| formula | space group | system | theory | remark | result |
|---|---|---|---|---|---|
| Cu | Fm-3m | substitutional Mo on the Cu site at the maximum of the generalized stacking fault energy (GSFE) curve for 1/2[1-10] slip on the (110) plane | PBEsol on r²SCAN geometries | not checked against measurements | segregation energy at the site closest to the fault plane (negative = bound) 0.114 eV; ΔE_seg (most favorable site near the fault, negative = segregation favored) -0.068 eV |
| gaseous SeMeBr | - | name: bromo(methyl)selenium | binary-encounter-Bethe (BEB) theory on Hartree-Fock orbitals with an ωB97M-V threshold | not checked against measurements | peak total electron-impact ionisation cross-section 11.2 Å²; electron energy at the ionization cross section maximum 62 eV |
| AlN(10-10) (clean surface) | - | C atom (bonded to O, and to Al of the surface) of intact adsorbed CO, at a coverage of 1.08/nm² | r²SCAN on r²SCAN+rVV10 geometries | less sure, as electrons probably drifted into a level that the hole pulls down | net Bader charge of the core-ionized carbon atom, core-hole charge included 0.47 e; Bader electron gain ΔN of the adsorbate in response to core ionization (overestimates the transferred charge) 0.75 |
| amorphous Al2O3 with 7.2 OH per nm² | - | (dimethylamino)dimethyl(3,3,3-trifluoropropyl)silane adsorbed, 1.11 nm² cell | transition-state theory on rev-vdW-DF2//r²SCAN+rVV10 | not checked against measurements; one patch of a glass that a learned potential made; the slab has a lower form | Arrhenius E_des for intact molecular desorption at 250 °C 1.07 eV; log10 of the first-order rate constant for molecular desorption in s⁻¹ at 150 °C 8.3; log10 of the first-order rate constant for molecular desorption in s⁻¹ at 250 °C 10.7; log10 of the first-order rate constant for molecular desorption in s⁻¹ at 350 °C 12.4 |
| gas-phase dissociation ZnMe(SMe)⁻ → Zn(SMe) + CH3⁻ | - | - | ωB97M-V//ωB97X-D3(BJ) | not checked against measurements; the ion is at best metastable | reaction energy for dissociation at 0 K 3.06 eV |
| S substituting for Al at the Σ5 (310)[001] symmetric tilt grain boundary in CsCl-type RuAl | - | 1.18 solute atoms per nm² | PBEsol + Landauer transport | the same calculation in r2SCAN missed its lab check on pure metals' clean boundaries; may not be converged | solute contribution to the specific grain boundary resistance 0.010 fΩ m²; AR 2.25 fΩ m²; mean electron reflectance 74.7 %; ballistic Landauer conductance per unit area 0.3319 ×10¹⁵ S/m² |
| the gas-phase reaction Ti(OEt)4 + H2S → Ti(OEt)3(SH) + EtOH | - | - | PBE0-D3(BJ) | not checked against measurements | ΔH(298 K) of reaction 25.6 kJ/mol; reaction entropy at 298 K and 1 bar 20 J/(mol K) |
| reaction Rh(EtCp)(cod)* → Rh(cod)* + (EtCp)* on Rh(211) | - | cod: 1,5-cyclooctadiene | r²SCAN+rVV10//rev-vdW-DF2 | the same calculation in rev-vdW-DF2 missed its lab check; the barrier may be far too high, as the path may not begin at the reactant's lowest pose; the slab's lower magnetic state isn't used | E_TS − E_IS, with the adsorbed reactant as initial state 0.51 eV; TS energy vs. gas-phase reactant -3.38 eV |
| amorphous Ga-Zn oxide (Ga:Zn = 1:1) | - | Zn atom (neighbours O at 1.91, 1.96, 2.06 and 2.07 Å; nearest metal Zn at 2.64 Å; 4.39 Å from the defect) at an O vacancy holding one H (charge 0; as H on metal; the missing O was bonded to 2 Ga and 2 Zn; nearest metals Ga at 1.6 Å, Ga at 1.7 Å, Zn at 2.1 Å, Zn at 2.4 Å and Zn at 2.9 Å) | LAK on r²SCAN geometries | a learned potential made the glass; this form is never the stable one in HSE06 | local s spin magnetization inside the PAW sphere 0.006 electrons; p-electron spin moment of the atom within its PAW sphere 0.004 electrons; on-site d spin population (PAW sphere) 0.000 electrons |
| Si | Fd-3m | Rh on Si's site at the Lomer edge dislocation, Burgers vector 1/2⟨110⟩, line along ⟨110⟩, glide plane (001), core structure: 5/7 ring, one defect per 15.4 Å of line | r2SCAN | not checked against measurements; the crystal between the cell's cores is strongly sheared | Fermi level above the bulk VBM at which the defect in the bulk changes between charge states +1 and 0 0.43 eV; Fermi level above the bulk VBM at which the defect in the bulk changes between charge states 0 and -1 0.72 eV |
| the gas-phase reaction SiH3Cl + NH3 → SiH2Cl(NH2) + H2 | - | - | ωB97M(2)//PBE0-D3(BJ) | - | ΔH(298 K) of reaction -53.7 kJ/mol |
| a free-standing (011) film of 8 cation layers cut from polar orthorhombic (Pca21) ZrO2 | - | polar axis c, with 1 × (O replaced by N on the positive face and O replaced by F on the negative face) per 38 Å² cell | r²SCAN+rVV10 | not checked against measurements | mean bond length of N bound to 4 cations (inside the film) 2.13 Å; mean Bader charge of N bound to 4 cations (inside the film) -1.65 e |
| methylated amorphous SiO2 (a model of SiOCH), with 2.8 Si-CH3 and 1.4 OH per nm² | - | reaction C6H15Si* + H2 → C6H16Si + H* at a full inhibitor layer of butyl(dimethylamino)dimethylsilane (bound by SiMe2(nBu)(NMe2) + H* → SiC6H15* + C2H7N; 0.7 per nm²), 1.45 nm² cell, gas at 10 Pa | transition-state theory on r²SCAN+rVV10 | this method missed its lab check on layers' densities and losses; one patch of a glass that a learned potential made; the slab may have a lower form | activation energy for reaction out of the adsorbed state from the Arrhenius equation at 250 °C 2.56 eV; log10 A (s⁻¹), reaction from the adsorbed state, 250 °C 8.2; lg(k/s⁻¹) for the reaction starting from the adsorbed state, 250 °C -16.4; log10 k_r (reverse reaction, k_r in s⁻¹) at 250 °C -1.5; activation energy from the local Arrhenius slope for gaseous product desorption at 250 °C 0.47 eV; log10 of the pre-exponential factor for product desorption in s⁻¹ at 250 °C 17.5 |
| the gas-phase dissociative ionization e⁻ + SiHClI → SiHI + Cl⁺ + 2 e⁻ | - | - | r²SCAN-D4//ωB97X-D3(BJ) | not checked against measurements | thermochemical onset at 0 K 16.65 eV |
| BaSnO3 with the perovskite structure | - | (001) layer biaxially strained by +1%, P4/mmm space group, pseudocubic a axis no longer than b | r²SCAN+rVV10 | not checked against measurements | unit-cell dimension a 4.162 angstrom; b 4.162 angstrom; cell parameter along the c axis 4.097 angstrom; volume per formula unit 70.97 Å³; mean angle subtended at a shared anion by adjacent octahedral cations 180.0 ° |
| gas-phase dissociative electron attachment e⁻ + MoCl3(NCMe)2 → MoCl2(NCMe)2⁻ + Cl | - | NCMe: acetonitrile | ωB97M-V//ωB97X-D3(BJ) | not checked against measurements; a ground state's spin is unsure | thermochemical onset at 0 K 3.28 eV |